First-principles data

Task: estimate the HSE06 result for a Sr₂MnO₃Cl(100) slab in P4/nmm (5.8 Å film).
Answer: highest spin moment of any atom 3.463 μ_B

Q: What does HSE06 give for the (0001) surface of Au2AgZn4 in R-3m (13.8 Å film) (remark: doubtful)?
A: The work function Φ is 4.1 eV.

Task: estimate the PBEsol result for RbK3Ga4H4 in Pm.
Answer: V/N 22 Å3/atom

Q: What does PBEsol+U give for N substituting for O in Ba2UNiO6 in Fm-3m (1 in 18)?
A: The total spin moment m_s of the cell is 5.004 μ_B and the highest spin moment of any atom is 1.425 μ_B.

Task: estimate the HSE06 result for the (0001) surface of Au2In3 in P63/mmc (19.9 Å film) (remark: doubtful: it includes the strain energy of another functional's geometry).
Answer: surface formation energy 0.6 J/m^2

Task: estimate the HSE06 result for a Ca atom occupying a Ba lattice site (Ca_Ba) (site 1 of 2) in Ba₃LaTe₄ in Cmmm (1 in 12).
Answer: energy of substitution 1.0 eV

Q: What does r2SCAN+rVV10 give for an Ag₇Cu₃(110) slab in P4/mmm (6.0 Å film)?
A: The work function Φ is 4.4 eV.

Q: What does LDA give for a CoPt₃Cu₃(11-20) slab in R3m (4.0 Å film)?
A: The DOS near E_F (about ±0.2 eV) is 1.479 states/eV per atom, the near-E_F spin polarization is -31.37 % and the highest spin moment of any atom is 1.891 μ_B.

Task: estimate the HSE06@PBE result for a nanosheet of W₂SnS₄Se₂ in Cm (1 layer).
Answer: calculated minimum direct band gap 1.005 eV

Q: What does HSE06 give for a TiPd₄(001) slab in I4/m (3.8 Å film)?
A: The calculated band gap is 0.0 eV.

Task: estimate the MS-PBEl result for the (100) surface of ZrTiSb2 in P21 (11.0 Å film).
Answer: work function Φ 3.9 eV

Task: estimate the r2SCAN result for Ge₄Sn₂STe₅ in Cm (remark: doubtful).
Answer: V/N 28 Å3/atom

Task: estimate the r2SCAN result for As substituting for P (8-fold site) in Sr2HgP2 in Cmc21 (1 in 12).
Answer: energy of substitution -0.2 eV

Q: What does LDA give for the neutral H interstitial (Hᵢ) in Mo₂CSi in P-6m2 (36-atom cell)?
A: The DOS near E_F (about ±0.4 eV) is 0.436 states/eV per atom.

Q: What does HSE06 give for a NpS₂(001) slab in P4/nmm (7.5 Å film)?
A: The work function Φ is 5.2 eV.

Task: estimate the PBEsol result for a ScHfZr₂(001) slab in Pnma (12.8 Å film).
Answer: DOS near E_F (about ±0.2 eV) 1.103 states/eV per atom